Computed values

With DFT (PBE), we obtain for NiPtFe2 (Pmmm) a formation energy of -0.2 eV/atom.

With DFT-LDA, we obtain for a sheet of AgSbBr4 (P2/m) (1 layer) (remark: doubtful: it includes the strain energy of another functional's geometry) a formation energy of -0.7 eV/atom.

With revPBE, we obtain for Sn2ZrSr3O9 (Cmmm) (remark: doubtful: it includes the strain energy of another functional's geometry) a formation energy of -2.4 eV/atom.

With PET-MAD-S 1.6 (machine-learned potential), we obtain for TiGeSi (C2/c) a formation energy of -0.4 eV/atom.

With PBE+D3, we obtain for Bi2Sb2STe5 (Pm) (remark: doubtful: it includes the strain energy of another functional's geometry) a formation energy of -0.2 eV/atom.

With DFT (PBEsol), we obtain for Sr2CeSnO6 (P4/mmm) a formation energy of -2.7 eV/atom.

Calculations on YScAlN3 (C2/c) with r2SCAN meta-GGA yield a formation energy of -1.6 eV/atom.

Calculations on FeCoPdNi (Pmmm) with PET-OMat-S (machine-learned potential) yield a formation energy of 0.0 eV/atom.

Calculations on a sheet of 3R-WS2 (R3m) (1 layer) with MACE-MPA-0+D3(BJ) (machine-learned potential) yield a formation energy of -0.9 eV/atom.

Calculations on Al4As2PSb (Cm) with DFT (PBE) yield a formation energy of -0.4 eV/atom.

With DFT (PBEsol), we obtain for Os2Ru2GeSn3 (P1) a formation energy of 0.1 eV/atom.

With SevenNet-l3i5+D3(BJ) (machine-learned potential), we obtain for MoW3S6Se2 (Cm) a formation energy of -0.9 eV/atom.